Calculated properties

With DFT-PBE, we obtain for Ge1 Pd1 Pt3 Si3 [Pm] (remark: doubtful: it includes the strain energy of another functional's geometry) an energy of mixing from Pt4GeSi3 and Pd4GeSi3 in the Pm structure of -13.98 meV/atom.